Calculated properties

When ScRhSi2 (space group Pnma) is calculated with r²SCAN, the root-mean-square displacement of Sc along one axis at 0 K is 0.043 Å, the root-mean-square displacement of Rh along one axis at 0 K is 0.033 Å and the root-mean-square displacement of Si along one axis at 0 K is 0.047 Å.

When holes in rubidium hexafluoronickelate(IV) (space group Fm-3m) is calculated with r²SCAN+U+SOC (remark: The holes are so heavy that they may hop rather than move in bands, which the calculation assumes), the Seebeck coefficient at 300 K and a carrier concentration of 1e+18 cm⁻³ is 876 μV K⁻¹, the Seebeck coefficient at 300 K and a carrier concentration of 1e+19 cm⁻³ is 677 μV K⁻¹, the Seebeck coefficient at 300 K and a carrier concentration of 1e+20 cm⁻³ is 479 μV K⁻¹ and the Seebeck coefficient at 300 K and a carrier concentration of 1e+21 cm⁻³ is 281 μV K⁻¹.

We ran r²SCAN on F$_{2}$Mn$_{2}$OSe$_{2}$Sr$_{2}$ (space group I4/mmm) (at 300 K) and found that its frequency at 50% cumulative lattice thermal conductivity is 68 cm⁻¹ and its frequency at 90% cumulative lattice thermal conductivity is 239 cm⁻¹.

We ran r²SCAN on Ho$_{2}$O$_{4}$SeSi (space group Pbcm) (at 600 K) and found that its 50% thermal conductivity accumulation frequency at 100 nm grain size is 68 cm⁻¹ and its 90% thermal conductivity accumulation frequency at 100 nm grain size is 378 cm⁻¹.

We ran r²SCAN on calcium plumbate (space group Pbam) (at 600 K) and found that its κ$_{L}$,a is 3.0 W/m·K, its lattice thermal conductivity along [010] is 3.1 W/m·K and its κ$_{ph}$ ∥ c is 5.3 W/m·K.

We ran HSE on Bi$_{2}$ClInS$_{4}$ (space group C2/m) and found that its ε$_{∞}$ is 8.67, its RI is 2.95, its optical anisotropy Δn is 0.267, its sub-gap reflectivity R is 0.243 and its α$_{el}$ is 31.9 Å³ per formula unit.

We ran r²SCAN on CrB-type tantalum monoboride (at 300 K) and found that its cubic anharmonic force as a percentage of the harmonic force at classical thermal displacements is 9, its percentage contribution of four-phonon processes to the scattering of heat-carrying phonons is 18 and its percent of lattice heat conduction due to interband phonon tunneling is 0.00.

When O$_{4}$Pd$_{3}$Sr (space group Pm-3n) is calculated with r²SCAN, the root-mean-square displacement of Sr along one axis at 298 K is 0.067 Å, the root-mean-square displacement of Pd along one axis at 298 K is 0.059 Å and the root-mean-square displacement of O along one axis at 298 K is 0.071 Å.

We ran r²SCAN and r²SCAN+rVV10 on Cl$_{9}$Cs$_{5}$Nb$_{2}$S$_{4}$ (space group Immm) and found that its static k value is 5.8.

When O$_{8}$TiV$_{3}$ (space group P1) is calculated with r²SCAN+U, the average phonon frequency of the Ti atoms is 337 cm⁻¹, the average phonon frequency of the V atoms is 326 cm⁻¹ and the average phonon frequency of the O atoms is 441 cm⁻¹.

When F$_{2}$O$_{3}$SeZn$_{2}$ (space group Pnma) (at 300 K) is calculated with r²SCAN, the median phonon MFP for thermal transport is 23 nm, the median phonon group velocity (heat-carrying modes) is 2.6 km s⁻¹ and the thermal-conductivity-weighted median phonon lifetime is 8.5 ps.

We ran r²SCAN+SOC on holes in MgN$_{2}$Zr (space group I4$_{1}$/amd) (remark: The undoped crystal's own electrons and holes change the coefficient by 10 μV/K or more up to 10¹⁸ per cm³ at 900 K, and the second set's often at heavier doping and lower temperature too. Those values hang on the gap, and on giving electrons and holes the same relaxation time. r2SCAN usually makes a gap too narrow. HSE06 gives these bands a gap of 1.57 eV) and found that its Seebeck coefficient at 900 K and a carrier concentration of 1e+18 cm⁻³ is 631 μV K⁻¹, its Seebeck coefficient at 900 K and a carrier concentration of 1e+19 cm⁻³ is 508 μV K⁻¹, its Seebeck coefficient at 900 K and a carrier concentration of 1e+20 cm⁻³ is 316 μV K⁻¹ and its Seebeck coefficient at 900 K and a carrier concentration of 1e+21 cm⁻³ is 152 μV K⁻¹.

We ran r²SCAN on Ge$_{2}$Ni$_{2}$Sr (space group I4/mmm) and found that its plasma frequency along the a axis is 5.4 eV and its plasma frequency ω$_{p}$ along c is 4.7 eV.

When calcium metagermanate (space group I4$_{1}$/a) (at 600 K) is calculated with r²SCAN, the intragranular κ$_{lat}$ along the a axis (grain size 100 nm) is 2.4 W/m·K, the lattice contribution to the thermal conductivity along b within one grain of size 100 nm is 2.4 W/m·K and the lattice thermal conductivity κ$_{L}$ of an individual 100 nm crystallite along the c axis is 2.4 W/m·K.

We ran r²SCAN+SOC on electrons as charge carriers in ordered Mg$_{0.8}$Cd$_{0.2}$S (space group I-4m2) and found that its Seebeck coefficient at 300 K and a carrier concentration of 1e+18 cm⁻³ is -335 μV K⁻¹, its Seebeck coefficient at 300 K and a carrier concentration of 1e+19 cm⁻³ is -153 μV K⁻¹ and its Seebeck coefficient at 300 K and a carrier concentration of 1e+20 cm⁻³ is -41 μV K⁻¹.

We ran r²SCAN on As$_{2}$Fe$_{3}$Ti$_{2}$ (space group R3m) and found that its maximum longitudinal piezoelectric coefficient e$_{33}$* is 0.57 C m⁻², its max. longitudinal piezo coefficient d is 2.7 pC/N, its largest shear component of the piezoelectric strain tensor is 5.4 pC/N, its magnitude of the piezoelectric charge constant under hydrostatic pressure is 0.3 pC/N, its maximum longitudinal piezoelectric voltage coefficient is 5.4 mV m/N and its maximum k_t² is 0.2 %.